Within r2SCAN meta-GGA, neutral Rh on the Ni site in NiRh<sub>3</sub> [I4/mmm, tetragonal] (32-atom cell, Rh-rich) is found to have a formation energy of 0.2 eV.
Within r2SCAN meta-GGA, a neutral Sb vacancy (next to 2 Al and 2 Ga) in Al<sub>3</sub>Ga<sub>4</sub>Sb<sub>7</sub> [R3, rhombohedral] (28-atom cell, from the pure elements) is found to have a formation energy of 3.7 eV.
A neutral Ge vacancy in GaCuZrGe [P4/nmm, tetragonal] (32-atom cell, from the pure elements) was studied in r2SCAN meta-GGA, where its formation energy equals 2.6 eV.
Within SOGGA, a neutral interstitial N atom in La<sub>4</sub>CaTe<sub>5</sub> [I4/m, tetragonal] (30-atom cell, from the pure elements) (remark: doubtful: it includes the strain energy of another functional's geometry) is found to have a formation energy of -1.6 eV.
A neutral Cu vacancy (site 6 of 8) in Al<sub>3</sub>Cu<sub>8</sub>Ru [P3m1, trigonal] (36-atom cell, from the pure elements) was studied in HSE06 hybrid DFT (remark: doubtful: it includes the strain energy of another functional's geometry), where its formation energy equals 0.4 eV.
Within r2SCAN+D3(BJ), a neutral S vacancy (site 2 of 3) in W3MoS3Se5 [P3m1] (36-atom cell, from the pure elements) is found to have a formation energy of 3.8 eV.
Neutral W on the Ti site in W<sub>5</sub>Ta<sub>2</sub>Ti [I4/mmm, tetragonal] (32-atom cell, from the pure elements) was studied in HSE06 hybrid DFT (remark: doubtful: it includes the strain energy of another functional's geometry), where its formation energy equals -0.6 eV.
Within DFT-LDA, a neutral Ge interstitial in Ge9C [Cm] (30-atom cell, Ge-rich) (remark: doubtful: it includes the strain energy of another functional's geometry) is found to have a formation energy of 1.4 eV.
A neutral Ag vacancy in Cu<sub>2</sub>Ag [I4/mmm, tetragonal] (27-atom cell, Cu-rich) was studied in DFT (PBEsol), where its formation energy equals 1.1 eV.
A neutral Se vacancy (site 2 of 3) in ordered CdS<sub>0.2</sub>Se<sub>0.6</sub>Te<sub>0.2</sub> [Cm, monoclinic] (30-atom cell, from the pure elements) was studied in PET-MAD-S 1.6+D3(BJ) (machine-learned potential), where its formation energy equals 3.1 eV.
A neutral La vacancy in CaLaAgSe3 [Cmcm] (36-atom cell, from the pure elements) was studied in HSE06 hybrid DFT (remark: doubtful: it includes the strain energy of another functional's geometry), where its formation energy equals 8.8 eV.
The neutral Ni self-interstitial in BiNiLa [F-43m, cubic] (24-atom cell, from the pure elements) was studied in PET-OMat-S (machine-learned potential), where its formation energy equals 1.3 eV.
The neutral Mg self-interstitial in ordered Mg<sub>0.5</sub>Cd<sub>0.5</sub>S [P3m1, trigonal] (32-atom cell, from the pure elements) was studied in r2SCAN+D4 (remark: doubtful: it includes the strain energy of another functional's geometry), where its formation energy equals 1.3 eV.
A neutral Mo vacancy (site 1 of 2) in WMo4N5 [P-6m2] (40-atom cell, from the pure elements) was studied in r2SCAN meta-GGA (remark: doubtful: the cells may differ in a second way, such as a distortion that only some of them made, so their differences needn't come from the stated change), where its formation energy equals -0.6 eV.
Within DFT (PBEsol), a neutral Kr interstitial in Sc6In2N [Fm-3m] (36-atom cell, from the pure elements) is found to have a formation energy of 5.5 eV.
Within HSE06 hybrid DFT, a neutral Sr interstitial in SrRh4Ga6 [P-6m2] (33-atom cell, from the pure elements) (remark: doubtful: it includes the strain energy of another functional's geometry) is found to have a formation energy of 4.8 eV.